Relaxed structures from a DFT study of Cr on Si's site at the C core of the basal 90° Shockley partial in SiC (P63mc)

They can include metastable forms and reference structures, such as a clean host or a free molecule. Learned potentials proposed many of the starting structures, and made any amorphous part.

The defect in the dipole's cell (C448CrSi447, net moment 2 μB), relaxed in r2SCAN:
896
Lattice="19.5304 -20.1947 -1.4829 17.7455 20.1947 1.5496 0 0 12.3107" pbc="T T T"
C 7.026 -2.963 -0.068
Si 5.342 -2.249 -0.094
C 19.104 -17.97 -0.034
Si 20.902 -17.345 -0.033
C 20.984 -15.451 -0.01
C 15.69 -15.425 -0.015
Si 17.463 -14.802 -0.008
Si 22.777 -14.826 -0.002
C 17.5 -12.909 0.013
C 22.815 -12.92 0.023
Si 15.737 -12.277 0.014
Si 21.042 -12.286 0.021
Si 26.389 -12.311 0.045
C 10.429 -10.418 0.024
C 15.737 -10.398 0.033
C 21.052 -10.391 0.04
Si 13.963 -9.781 0.033
Si 19.272 -9.76 0.04
Si 24.619 -9.746 0.049
C 8.648 -7.954 0.007
Si 10.422 -7.362 0.038
C 31.814 -5.315 0.027
Si 6.942 -4.847 -0.025
Si 28.179 -4.574 0.036
C 33.737 -2.81 -0.007
C 28.169 -2.6 0.001
Si 31.969 -2.149 -0.023
C 26.399 -10.393 0.051
C 13.942 -7.903 0.051
C 19.25 -7.864 0.06
C 24.615 -7.829 0.064
C 29.973 -7.822 0.051
Si 15.697 -7.261 0.059
Si 21.022 -7.23 0.066
Si 26.399 -7.175 0.066
C 10.415 -5.513 0.061
C 15.646 -5.379 0.082
C 20.968 -5.339 0.087
C 26.383 -5.254 0.08
Si 12.145 -4.829 0.08
Si 17.392 -4.728 0.088
Si 22.737 -4.692 0.094
C 12.095 -2.949 0.122
C 17.278 -2.837 0.111
C 22.62 -2.799 0.124
Si 10.337 -2.441 0.143
Si 15.483 -2.22 0.121
Si 20.792 -2.187 0.118
Si 26.224 -2.075 0.132
C 15.261 -0.335 0.141
C 20.575 -0.304 0.137
Si 18.768 0.322 0.126
Si 13.426 0.273 0.194
Si 24.046 0.369 0.194
C 25.841 -0.22 0.3
C 9.918 -0.61 0.395
C 8.383 -0.532 1.142
C 29.622 -0.194 1.302
C 2.936 -0.317 1.414
Si 4.764 0.296 1.372
Si 31.412 0.386 1.424
C 4.939 2.186 1.433
Si 6.778 2.771 1.442
Si 18.246 -17.333 1.507
C 23.658 -15.47 1.533
C 18.329 -15.442 1.527
Si 14.833 -14.778 1.528
Si 20.111 -14.812 1.533
C 14.857 -12.895 1.549
Si 7.768 -7.354 1.54
C 7.782 -5.497 1.525
C 4.441 -2.873 1.453
C 31 -2.758 1.529
Si 7.909 -2.385 1.461
Si 2.716 -2.213 1.454
Si 34.671 -2.185 1.525
Si 29.209 -2.05 1.5
C 34.882 -0.291 1.488
Si 36.685 0.334 1.501
C 31.587 2.274 1.497
Si 33.361 2.881 1.511
Si 28.166 3.02 1.525
C 6.821 4.679 1.495
C 28.179 4.868 1.54
Si 29.948 5.449 1.538
C 12.207 9.781 1.549
Si 10.43 10.442 1.543
C 15.801 12.311 1.53
C 21.102 12.285 1.535
Si 17.585 12.932 1.528
Si 22.874 12.889 1.537
Si 12.243 12.977 1.528
C 17.646 14.825 1.507
C 22.914 14.768 1.515
Si 14.1 15.486 1.503
Si 19.437 15.453 1.503
C 19.557 17.35 1.473
Si 17.813 17.996 1.472
C 20.152 -12.913 1.555
C 25.489 -12.943 1.577
Si 13.092 -12.274 1.551
Si 18.383 -12.283 1.556
Si 23.713 -12.293 1.568
C 13.088 -10.408 1.568
C 18.389 -10.395 1.575
C 23.725 -10.388 1.583
Si 11.313 -9.809 1.566
Si 16.614 -9.766 1.576
Si 21.942 -9.754 1.583
Si 27.291 -9.744 1.594
C 11.302 -7.948 1.578
C 16.588 -7.877 1.595
C 21.928 -7.85 1.601
C 27.296 -7.816 1.601
Si 13.055 -7.301 1.593
Si 18.352 -7.243 1.602
Si 23.706 -7.208 1.606
Si 29.08 -7.168 1.589
C 13.02 -5.428 1.619
C 18.295 -5.356 1.624
C 23.665 -5.309 1.627
C 29.093 -5.234 1.576
Si 9.545 -4.927 1.602
Si 14.755 -4.756 1.626
Si 20.053 -4.714 1.63
Si 30.925 -4.658 1.563
Si 25.445 -4.644 1.63
C 10.482 2.152 1.61
C 15.935 2.201 1.644
C 21.248 2.229 1.644
C 26.43 2.389 1.638
Si 12.288 2.762 1.631
Si 17.698 2.836 1.637
Si 22.986 2.876 1.644
C 12.237 4.677 1.597
C 17.613 4.726 1.609
C 22.92 4.76 1.61
Si 8.627 5.295 1.556
Si 14.019 5.332 1.599
Si 19.378 5.364 1.606
Si 24.663 5.43 1.596
C 8.636 7.226 1.553
C 13.992 7.242 1.576
C 19.339 7.258 1.583
C 24.642 7.3 1.578
C 29.954 7.318 1.559
Si 12.205 7.867 1.567
Si 17.558 7.879 1.578
Si 22.868 7.893 1.579
Si 28.18 7.919 1.562
C 17.551 9.771 1.557
C 22.856 9.766 1.563
Si 15.776 10.408 1.55
Si 21.089 10.397 1.557
Si 26.397 10.378 1.567
C 9.566 -3.096 1.662
C 14.655 -2.869 1.656
C 19.933 -2.821 1.654
C 25.351 -2.745 1.668
Si 12.872 -2.259 1.67
Si 18.124 -2.202 1.653
Si 23.486 -2.156 1.668
C 12.591 -0.401 1.729
C 17.918 -0.317 1.666
C 23.218 -0.279 1.719
Si 16.101 0.306 1.676
Si 21.417 0.338 1.68
Si 26.623 0.544 1.882
Cr 10.559 0.162 1.963
Si 7.488 0.215 2.786
Si 28.833 0.548 2.805
C 5.621 -0.358 2.883
C 19.104 -17.97 3.044
Si 20.902 -17.345 3.045
Si 6.936 -4.856 3.048
C 7.014 -2.982 3
Si 5.335 -2.254 2.98
C 32.239 -0.263 2.977
Si 2.075 0.322 2.961
Si 34.037 0.349 3.022
C 7.678 2.106 2.978
C 2.242 2.213 2.984
C 34.206 2.239 3.048
C 29.009 2.394 3.042
Si 4.056 2.828 2.98
Si 30.767 2.942 3.044
Si 5.931 5.335 3.035
C 14.977 14.842 3.045
C 20.292 14.808 3.047
Si 22.072 15.423 3.045
Si 16.78 15.466 3.041
C 16.897 17.364 3.016
C 20.984 -15.451 3.068
C 15.69 -15.425 3.063
Si 17.463 -14.802 3.069
Si 22.776 -14.826 3.075
C 17.5 -12.909 3.091
C 22.815 -12.921 3.101
Si 15.737 -12.277 3.092
Si 21.042 -12.286 3.099
Si 26.389 -12.311 3.123
C 10.429 -10.418 3.102
C 15.736 -10.398 3.11
C 21.052 -10.391 3.117
C 26.399 -10.394 3.129
Si 13.963 -9.781 3.111
Si 19.272 -9.76 3.118
Si 24.619 -9.746 3.127
C 8.648 -7.954 3.085
C 13.942 -7.903 3.129
C 19.25 -7.864 3.137
C 24.616 -7.829 3.142
C 29.973 -7.822 3.129
Si 10.421 -7.361 3.116
Si 15.697 -7.26 3.138
Si 21.022 -7.23 3.143
Si 26.399 -7.176 3.143
C 10.413 -5.511 3.141
C 31.814 -5.315 3.105
Si 28.18 -4.574 3.113
C 33.737 -2.811 3.07
C 28.17 -2.6 3.078
Si 31.969 -2.149 3.054
Si 9.538 2.699 3.125
C 9.524 4.637 3.116
C 14.933 4.709 3.144
C 20.274 4.737 3.15
C 25.545 4.831 3.136
C 30.812 4.816 3.072
Si 11.32 5.298 3.126
Si 16.707 5.352 3.142
Si 22.029 5.381 3.145
Si 27.3 5.465 3.09
C 11.31 7.223 3.107
C 16.67 7.252 3.119
C 21.995 7.267 3.122
C 27.295 7.325 3.1
Si 9.531 7.869 3.093
Si 14.884 7.873 3.112
Si 20.219 7.883 3.118
Si 25.519 7.911 3.113
C 9.537 9.792 3.082
C 14.882 9.774 3.092
C 20.208 9.768 3.098
C 25.511 9.772 3.107
Si 13.105 10.418 3.086
Si 18.438 10.404 3.092
Si 23.738 10.385 3.1
C 13.127 12.331 3.069
C 18.459 12.3 3.07
C 23.74 12.259 3.081
Si 14.921 12.946 3.065
Si 20.235 12.919 3.07
C 15.645 -5.378 3.162
C 20.968 -5.339 3.164
C 26.384 -5.255 3.158
Si 12.139 -4.819 3.16
Si 17.391 -4.728 3.167
Si 22.737 -4.692 3.172
C 12.08 -2.932 3.205
C 17.275 -2.836 3.19
C 22.62 -2.799 3.202
Si 10.315 -2.415 3.23
Si 15.477 -2.219 3.196
Si 20.791 -2.187 3.195
Si 26.224 -2.075 3.209
C 15.245 -0.335 3.223
C 20.574 -0.304 3.214
Si 13.398 0.273 3.246
Si 18.767 0.322 3.203
C 13.234 2.169 3.186
C 18.603 2.215 3.18
C 23.866 2.26 3.19
Si 15.011 2.815 3.175
Si 20.355 2.851 3.178
Si 25.569 2.969 3.175
Si 24.046 0.369 3.272
C 25.841 -0.22 3.378
C 9.763 -0.591 3.639
C 8.266 -0.584 4.228
C 29.622 -0.194 4.38
C 4.439 -2.876 4.531
Si 7.87 -2.413 4.543
Si 2.714 -2.214 4.532
C 2.931 -0.318 4.493
Si 4.756 0.293 4.452
Si 31.412 0.386 4.502
C 4.936 2.184 4.513
Si 6.773 2.77 4.525
C 19.557 17.35 4.55
Si 17.813 17.996 4.549
C 18.009 19.892 4.522
Si 18.246 -17.333 4.585
C 23.657 -15.47 4.611
C 18.329 -15.442 4.605
Si 14.833 -14.778 4.605
Si 20.111 -14.812 4.61
C 14.857 -12.895 4.627
C 20.152 -12.913 4.633
Si 13.092 -12.274 4.628
Si 18.383 -12.283 4.633
Si 23.712 -12.293 4.645
C 13.088 -10.408 4.645
Si 11.313 -9.809 4.644
Si 7.767 -7.354 4.618
C 7.779 -5.497 4.604
Si 30.925 -4.658 4.64
C 31 -2.758 4.607
Si 34.671 -2.185 4.603
Si 29.209 -2.05 4.577
C 34.882 -0.291 4.566
Si 36.685 0.333 4.579
C 31.587 2.274 4.575
Si 33.361 2.881 4.589
Si 28.166 3.02 4.602
C 6.819 4.678 4.574
C 28.179 4.868 4.618
Si 8.626 5.292 4.637
Si 29.948 5.449 4.616
C 8.635 7.224 4.632
C 29.954 7.319 4.636
Si 12.204 7.866 4.645
Si 28.18 7.919 4.64
C 12.207 9.78 4.627
C 17.551 9.771 4.634
C 22.856 9.766 4.641
Si 10.43 10.441 4.62
Si 15.776 10.408 4.628
Si 21.089 10.396 4.634
Si 26.397 10.378 4.644
C 15.801 12.311 4.607
C 21.1 12.283 4.613
Si 17.585 12.932 4.605
Si 22.872 12.886 4.615
Si 12.243 12.976 4.605
C 17.646 14.825 4.584
C 22.91 14.763 4.592
Si 14.1 15.486 4.581
Si 19.436 15.452 4.58
C 25.488 -12.943 4.655
C 18.389 -10.395 4.653
C 23.725 -10.388 4.661
Si 16.614 -9.766 4.653
Si 21.942 -9.754 4.661
Si 27.292 -9.744 4.671
C 11.302 -7.948 4.655
C 16.589 -7.877 4.673
C 21.928 -7.85 4.679
C 27.296 -7.816 4.679
Si 13.054 -7.299 4.669
Si 18.352 -7.243 4.679
Si 23.707 -7.208 4.684
Si 29.08 -7.168 4.666
C 13.018 -5.425 4.695
C 18.295 -5.356 4.701
C 23.665 -5.309 4.704
C 29.093 -5.234 4.654
Si 9.543 -4.923 4.682
Si 14.751 -4.752 4.704
Si 20.053 -4.713 4.707
Si 25.445 -4.644 4.708
C 9.55 -3.09 4.748
C 14.647 -2.859 4.734
C 19.933 -2.821 4.731
C 25.351 -2.745 4.745
Si 18.123 -2.201 4.729
Si 23.486 -2.156 4.745
C 17.916 -0.316 4.743
C 10.506 2.092 4.72
C 15.933 2.202 4.721
C 21.248 2.229 4.722
C 26.43 2.389 4.715
Si 12.303 2.771 4.715
Si 17.697 2.836 4.713
Si 22.986 2.876 4.722
C 12.235 4.674 4.676
C 17.613 4.726 4.686
C 22.92 4.76 4.687
Si 14.019 5.332 4.677
Si 19.378 5.364 4.683
Si 24.663 5.43 4.673
C 13.991 7.241 4.654
C 19.339 7.258 4.66
C 24.642 7.3 4.655
Si 17.558 7.879 4.655
Si 22.868 7.893 4.657
Si 12.863 -2.26 4.753
C 12.56 -0.378 4.83
C 23.218 -0.279 4.797
Si 16.098 0.308 4.75
Si 21.417 0.338 4.757
Si 10.699 0.197 4.987
Si 26.623 0.544 4.96
Si 7.469 0.2 5.849
Si 28.833 0.548 5.883
C 5.609 -0.362 5.967
Si 2.073 0.321 6.041
C 19.104 -17.97 6.122
Si 20.901 -17.345 6.123
C 20.984 -15.451 6.146
C 15.69 -15.425 6.141
Si 17.463 -14.802 6.147
Si 6.932 -4.861 6.131
C 7.002 -2.991 6.089
C 33.738 -2.811 6.148
Si 5.327 -2.257 6.063
Si 31.969 -2.149 6.132
C 32.239 -0.263 6.055
Si 34.038 0.349 6.1
C 7.68 2.102 6.051
C 2.241 2.213 6.062
C 34.206 2.239 6.126
C 29.009 2.394 6.119
Si 4.054 2.827 6.059
Si 30.767 2.942 6.122
C 30.812 4.816 6.149
Si 5.929 5.335 6.113
C 13.127 12.33 6.147
C 18.458 12.3 6.148
Si 14.921 12.945 6.143
Si 20.234 12.918 6.147
C 14.977 14.842 6.123
C 20.29 14.807 6.125
Si 22.071 15.42 6.123
Si 16.78 15.466 6.119
C 16.897 17.364 6.093
Si 22.776 -14.826 6.153
C 17.5 -12.909 6.168
C 22.815 -12.92 6.178
Si 15.737 -12.277 6.169
Si 21.042 -12.286 6.176
Si 26.389 -12.311 6.2
C 10.429 -10.418 6.179
C 15.736 -10.398 6.188
C 21.052 -10.391 6.195
C 26.399 -10.394 6.207
Si 13.963 -9.78 6.188
Si 19.272 -9.76 6.196
Si 24.619 -9.746 6.204
C 8.648 -7.954 6.163
C 13.941 -7.902 6.206
C 19.25 -7.864 6.215
C 24.616 -7.829 6.22
C 29.974 -7.822 6.206
Si 10.421 -7.36 6.194
Si 15.697 -7.259 6.214
Si 21.022 -7.23 6.221
Si 26.399 -7.175 6.221
C 10.413 -5.511 6.218
C 15.644 -5.376 6.238
C 20.968 -5.339 6.242
C 26.384 -5.254 6.235
C 31.814 -5.315 6.182
Si 12.139 -4.819 6.238
Si 17.392 -4.728 6.244
Si 22.737 -4.692 6.249
Si 28.18 -4.574 6.191
C 28.17 -2.6 6.156
Si 9.541 2.695 6.215
C 9.526 4.628 6.193
C 14.934 4.71 6.222
C 20.275 4.737 6.227
C 25.545 4.831 6.213
Si 11.32 5.298 6.206
Si 16.708 5.353 6.22
Si 22.029 5.381 6.222
Si 27.3 5.465 6.168
C 11.31 7.222 6.186
C 16.671 7.252 6.197
C 21.995 7.267 6.199
C 27.295 7.325 6.177
Si 9.531 7.869 6.17
Si 14.884 7.873 6.19
Si 20.219 7.883 6.196
Si 25.519 7.911 6.19
C 9.537 9.792 6.16
C 14.882 9.773 6.17
C 20.207 9.767 6.176
C 25.511 9.772 6.184
Si 13.105 10.418 6.163
Si 18.438 10.403 6.17
Si 23.737 10.384 6.177
C 23.739 12.258 6.159
C 12.081 -2.934 6.284
C 17.275 -2.835 6.267
C 22.62 -2.799 6.279
Si 10.318 -2.405 6.315
Si 15.479 -2.219 6.274
Si 20.792 -2.187 6.272
Si 26.225 -2.074 6.287
C 15.249 -0.334 6.3
C 20.574 -0.303 6.291
Si 13.421 0.279 6.341
Si 18.767 0.323 6.279
Si 24.046 0.369 6.35
C 13.242 2.171 6.268
C 18.603 2.215 6.256
C 23.866 2.26 6.267
Si 15.017 2.818 6.255
Si 20.355 2.851 6.255
Si 25.569 2.97 6.252
C 25.841 -0.22 6.455
C 9.888 -0.573 6.627
C 8.307 -0.56 7.272
C 29.622 -0.194 7.457
Si 4.755 0.293 7.531
C 4.435 -2.877 7.613
Si 7.889 -2.395 7.607
Si 2.712 -2.214 7.612
C 2.93 -0.318 7.573
C 34.882 -0.291 7.645
Si 31.412 0.386 7.58
C 4.937 2.184 7.59
Si 6.776 2.77 7.599
C 19.556 17.349 7.628
Si 17.812 17.996 7.627
C 18.008 19.892 7.6
Si 18.245 -17.333 7.663
C 23.657 -15.47 7.688
C 18.329 -15.441 7.683
Si 14.833 -14.778 7.683
Si 20.11 -14.812 7.688
C 14.857 -12.895 7.705
C 20.151 -12.913 7.711
C 25.488 -12.942 7.732
Si 13.092 -12.274 7.706
Si 18.383 -12.283 7.711
Si 23.712 -12.293 7.723
C 13.088 -10.408 7.723
C 18.389 -10.395 7.73
C 23.725 -10.388 7.739
Si 11.314 -9.809 7.721
Si 16.614 -9.766 7.731
Si 21.942 -9.754 7.738
Si 27.291 -9.744 7.749
C 11.303 -7.948 7.732
C 16.589 -7.876 7.75
Si 7.767 -7.354 7.697
Si 13.055 -7.3 7.746
Si 29.08 -7.168 7.744
C 7.78 -5.498 7.682
C 29.093 -5.234 7.732
Si 30.925 -4.658 7.718
C 31 -2.758 7.684
Si 34.671 -2.185 7.681
Si 29.209 -2.05 7.655
Si 36.686 0.333 7.658
C 31.587 2.274 7.653
Si 33.361 2.881 7.667
Si 28.166 3.02 7.68
C 6.819 4.679 7.651
C 28.179 4.868 7.696
Si 8.626 5.291 7.714
Si 29.948 5.449 7.694
C 8.636 7.223 7.708
C 13.992 7.241 7.732
C 19.339 7.258 7.738
C 24.642 7.3 7.733
C 29.954 7.318 7.714
Si 12.204 7.866 7.722
Si 17.558 7.88 7.733
Si 22.868 7.893 7.735
Si 28.18 7.919 7.718
C 12.207 9.781 7.704
C 17.551 9.771 7.712
C 22.856 9.765 7.719
Si 10.43 10.442 7.697
Si 15.776 10.408 7.705
Si 21.088 10.395 7.712
Si 26.397 10.378 7.722
C 15.801 12.311 7.685
C 21.099 12.282 7.691
Si 17.585 12.932 7.683
Si 22.87 12.884 7.693
Si 12.243 12.977 7.683
C 17.645 14.825 7.662
C 22.906 14.76 7.671
Si 14.1 15.486 7.658
Si 19.436 15.452 7.659
C 21.928 -7.85 7.756
C 27.296 -7.816 7.756
Si 18.352 -7.243 7.756
Si 23.707 -7.208 7.762
C 13.02 -5.426 7.772
C 18.295 -5.356 7.778
C 23.665 -5.309 7.782
Si 9.543 -4.92 7.759
Si 14.753 -4.753 7.781
Si 20.053 -4.713 7.785
Si 25.445 -4.644 7.785
C 9.557 -3.09 7.824
C 14.652 -2.86 7.812
C 19.933 -2.821 7.808
C 25.351 -2.745 7.823
Si 12.868 -2.26 7.831
Si 18.125 -2.201 7.807
Si 23.486 -2.156 7.823
C 17.919 -0.316 7.819
Si 16.105 0.309 7.829
Si 21.417 0.338 7.834
C 10.51 2.088 7.8
C 15.937 2.202 7.799
C 21.248 2.229 7.799
C 26.43 2.389 7.793
Si 12.304 2.771 7.796
Si 17.7 2.837 7.791
Si 22.986 2.876 7.799
C 12.236 4.674 7.755
C 17.614 4.726 7.764
C 22.92 4.76 7.765
Si 14.02 5.333 7.755
Si 19.378 5.365 7.761
Si 24.663 5.43 7.751
C 12.578 -0.377 7.911
C 23.218 -0.279 7.874
Si 26.623 0.544 8.037
Si 10.709 0.189 8.054
Si 7.495 0.209 8.915
C 5.624 -0.359 9.039
Si 28.833 0.548 8.961
Si 5.335 -2.253 9.137
C 32.239 -0.263 9.132
Si 2.076 0.322 9.121
C 7.686 2.108 9.127
C 2.242 2.213 9.141
Si 4.056 2.827 9.136
C 19.104 -17.97 9.199
Si 20.902 -17.345 9.2
C 20.984 -15.451 9.223
C 15.69 -15.425 9.218
Si 17.463 -14.802 9.225
Si 22.776 -14.825 9.231
C 17.5 -12.909 9.246
Si 15.737 -12.277 9.247
C 8.648 -7.953 9.241
Si 6.936 -4.853 9.206
C 7.013 -2.978 9.16
C 33.737 -2.811 9.226
C 28.17 -2.6 9.234
Si 31.969 -2.149 9.21
Si 34.037 0.349 9.178
C 34.206 2.239 9.203
C 29.008 2.394 9.197
Si 30.767 2.942 9.199
C 30.812 4.816 9.227
Si 5.929 5.336 9.19
Si 27.3 5.465 9.246
Si 9.531 7.871 9.247
C 9.537 9.793 9.236
C 14.882 9.774 9.247
Si 13.105 10.419 9.241
Si 18.438 10.403 9.247
C 13.127 12.331 9.224
C 18.458 12.3 9.226
C 23.739 12.258 9.237
Si 14.921 12.946 9.221
Si 20.234 12.918 9.225
C 14.977 14.842 9.201
C 20.289 14.807 9.203
Si 22.07 15.421 9.201
Si 16.78 15.466 9.197
C 16.898 17.364 9.172
C 22.815 -12.92 9.256
Si 21.042 -12.286 9.254
Si 26.388 -12.309 9.277
C 10.429 -10.418 9.257
C 15.737 -10.398 9.265
C 21.052 -10.391 9.273
C 26.398 -10.392 9.284
Si 13.964 -9.781 9.265
Si 19.272 -9.76 9.273
Si 24.619 -9.745 9.282
C 13.942 -7.903 9.283
C 19.25 -7.864 9.292
C 24.615 -7.829 9.297
C 29.973 -7.822 9.284
Si 10.422 -7.361 9.271
Si 15.697 -7.26 9.292
Si 21.022 -7.23 9.298
Si 26.399 -7.175 9.299
C 10.415 -5.513 9.293
C 15.645 -5.377 9.315
C 20.968 -5.339 9.319
C 26.384 -5.254 9.313
C 31.814 -5.315 9.26
Si 12.141 -4.822 9.315
Si 17.393 -4.728 9.321
Si 22.737 -4.692 9.327
Si 28.18 -4.574 9.269
C 17.278 -2.836 9.344
C 13.246 2.172 9.347
C 18.604 2.215 9.334
C 23.866 2.26 9.345
Si 9.546 2.698 9.291
Si 15.02 2.819 9.334
Si 20.356 2.851 9.333
Si 25.569 2.969 9.33
C 9.527 4.632 9.269
C 14.935 4.711 9.3
C 20.275 4.737 9.305
C 25.545 4.831 9.291
Si 11.321 5.3 9.284
Si 16.709 5.354 9.298
Si 22.03 5.381 9.3
C 11.31 7.224 9.263
C 16.671 7.253 9.275
C 21.995 7.267 9.277
C 27.295 7.325 9.255
Si 14.885 7.874 9.268
Si 20.219 7.883 9.274
Si 25.519 7.911 9.268
C 20.207 9.767 9.254
C 25.511 9.772 9.262
Si 23.737 10.384 9.255
C 12.086 -2.937 9.36
C 22.62 -2.799 9.357
Si 10.325 -2.408 9.388
Si 15.483 -2.219 9.352
Si 20.792 -2.187 9.35
Si 26.224 -2.075 9.365
C 15.259 -0.334 9.377
C 20.576 -0.304 9.369
Si 13.435 0.279 9.421
Si 18.769 0.323 9.357
Si 24.046 0.369 9.427
C 25.841 -0.22 9.533
C 9.904 -0.572 9.692
C 8.32 -0.553 10.348
C 29.622 -0.194 10.535
Si 4.773 0.294 10.609
Si 18.245 -17.333 10.74
C 4.444 -2.873 10.69
Si 7.898 -2.387 10.682
Si 2.718 -2.213 10.69
Si 29.209 -2.05 10.733
C 2.941 -0.317 10.652
C 34.882 -0.291 10.722
Si 36.685 0.334 10.735
Si 31.412 0.386 10.657
C 4.941 2.186 10.667
C 31.587 2.274 10.731
Si 6.778 2.773 10.673
Si 33.361 2.881 10.744
C 6.82 4.681 10.726
C 17.646 14.825 10.74
C 22.91 14.764 10.748
Si 14.1 15.486 10.736
Si 19.436 15.452 10.737
C 19.557 17.35 10.708
Si 17.813 17.996 10.706
C 18.01 19.892 10.68
C 23.658 -15.47 10.766
C 18.329 -15.441 10.76
Si 14.833 -14.778 10.761
Si 20.111 -14.812 10.766
C 14.857 -12.895 10.782
C 20.152 -12.913 10.788
C 25.489 -12.943 10.81
Si 13.092 -12.274 10.784
Si 18.383 -12.283 10.789
Si 23.713 -12.293 10.8
C 13.089 -10.408 10.8
C 18.389 -10.395 10.808
C 23.725 -10.388 10.816
Si 11.314 -9.81 10.799
Si 16.614 -9.766 10.808
Si 21.942 -9.754 10.816
Si 27.291 -9.744 10.827
C 11.303 -7.949 10.81
C 16.589 -7.877 10.828
C 21.928 -7.85 10.834
C 27.296 -7.816 10.834
Si 7.767 -7.352 10.774
Si 13.056 -7.302 10.823
Si 18.352 -7.243 10.834
Si 23.706 -7.208 10.84
Si 29.08 -7.168 10.822
C 7.78 -5.495 10.759
C 13.022 -5.43 10.848
C 29.093 -5.234 10.809
Si 9.544 -4.927 10.832
Si 30.925 -4.658 10.796
C 31 -2.758 10.762
Si 34.671 -2.185 10.759
Si 28.166 3.02 10.758
C 12.238 4.677 10.832
C 17.614 4.726 10.842
C 22.92 4.76 10.843
C 28.179 4.868 10.773
Si 8.625 5.3 10.787
Si 14.021 5.334 10.833
Si 19.378 5.365 10.839
Si 24.663 5.43 10.829
Si 29.948 5.449 10.771
C 8.635 7.229 10.783
C 13.992 7.242 10.809
C 19.339 7.258 10.816
C 24.642 7.3 10.811
C 29.954 7.318 10.792
Si 12.205 7.868 10.8
Si 17.558 7.88 10.811
Si 22.868 7.893 10.813
Si 28.18 7.919 10.795
C 12.207 9.782 10.782
C 17.551 9.772 10.79
C 22.856 9.766 10.797
Si 10.43 10.442 10.775
Si 15.777 10.408 10.783
Si 21.089 10.396 10.79
Si 26.397 10.378 10.8
C 15.801 12.311 10.763
C 21.1 12.283 10.768
Si 17.585 12.932 10.761
Si 22.872 12.886 10.77
Si 12.243 12.977 10.761
C 18.295 -5.356 10.856
C 23.665 -5.309 10.86
Si 14.755 -4.755 10.859
Si 20.054 -4.714 10.863
Si 25.445 -4.644 10.863
C 9.56 -3.099 10.892
C 14.656 -2.862 10.888
C 19.934 -2.821 10.886
C 25.351 -2.745 10.901
Si 12.874 -2.263 10.906
Si 18.126 -2.202 10.885
Si 23.486 -2.156 10.901
C 17.922 -0.317 10.897
Si 16.109 0.308 10.909
Si 21.417 0.338 10.913
C 10.511 2.093 10.874
C 15.938 2.202 10.877
C 21.248 2.229 10.877
C 26.43 2.389 10.871
Si 12.307 2.774 10.874
Si 17.7 2.837 10.869
Si 22.986 2.876 10.877
C 12.591 -0.379 10.982
C 23.218 -0.279 10.952
Si 10.74 0.199 11.114
Si 26.623 0.544 11.115
Si 7.525 0.224 12.002
Si 28.833 0.548 12.038
C 5.646 -0.356 12.124
C 32.239 -0.263 12.21
Si 2.077 0.322 12.195
C 7.689 2.117 12.204
C 2.242 2.214 12.217
Si 4.056 2.828 12.213
C 16.897 17.364 12.25
Si 34.037 0.349 12.255
C 34.206 2.239 12.281
C 29.008 2.394 12.275
Si 30.767 2.943 12.277
C 9.524 4.65 12.337
C 30.812 4.816 12.305
Si 5.931 5.335 12.268
Si 27.3 5.465 12.323
C 11.311 7.227 12.34
C 27.295 7.325 12.333
Si 9.531 7.871 12.325
Si 14.885 7.874 12.346
Si 25.519 7.911 12.346
C 9.537 9.793 12.315
C 14.882 9.774 12.325
C 20.208 9.768 12.332
C 25.511 9.772 12.34
Si 13.105 10.419 12.319
Si 18.438 10.404 12.325
Si 23.738 10.385 12.333
C 13.127 12.331 12.302
C 18.459 12.3 12.304
C 23.739 12.259 12.314
Si 14.921 12.946 12.298
Si 20.235 12.919 12.303
C 14.977 14.842 12.279
C 20.292 14.809 12.281
Si 22.073 15.424 12.279
Si 16.78 15.466 12.275
C 13.245 2.169 12.422
C 18.604 2.215 12.413
C 23.866 2.26 12.423
Si 9.544 2.722 12.361
Si 15.016 2.817 12.411
Si 20.355 2.851 12.411
Si 25.569 2.969 12.408
C 14.935 4.711 12.378
C 20.275 4.737 12.383
C 25.545 4.831 12.369
Si 11.321 5.304 12.361
Si 16.708 5.353 12.375
Si 22.029 5.381 12.378
C 16.671 7.252 12.352
C 21.995 7.267 12.355
Si 20.219 7.883 12.352
C 18.01 19.892 13.756
